formula; space group; system; method; result
orthorhombic BHf3N2; No. 71; -; DFT (PBEsol); cell volume per atom 12 Å3/atom
tetragonal IrMo2Zn; No. 123; -; hybrid DFT (HSE06); "electronic DOS in a window of about ±0.2 eV centered on the Fermi energy 0.726 states/eV per atom; average Fermi velocity 4.526 10⁵ m/s"
tetragonal N2NbZr; No. 123; -; revTPSS; "electronic DOS in a window of about ±0.2 eV centered on the Fermi energy 0.445 states/eV per atom; average Fermi velocity 8.369 10⁵ m/s"
hexagonal InLi6Sn; No. 187; -; MACE-MPA-0 (machine-learned potential); frequency of the lowest Γ-point optical mode (negative values denote imaginary frequencies) 44.05 cm⁻¹
ilmenite-type ZnTiO3; R-3; -1.2% biaxial strain in the (0001) plane; rigid-ion Morse (force field); "strain-induced change in total energy 3.965 meV per atom; average in-plane stress (tensile positive) -5.202 GPa"
orthorhombic CNRuW; No. 31; -; DFT (r2SCAN); "density ρ 12.59 g/cm^3; mean NN distance 2.055 Å; length of lattice vector a 2.893 Å; cell length b 5.744 Å; length of lattice vector c 4.937 Å; avg. NN distance at the Ru site (6 neighbors) 2.232 Å"
trigonal PbSe3TeZn3; No. 156; -; r2SCAN+rVV10; average electron effective mass 0.88 mₑ
tetragonal MgZnZr; No. 129; under biaxial strain of +3.6% in the (001) plane; DFT (r2SCAN); cell volume per atom 20 Å3/atom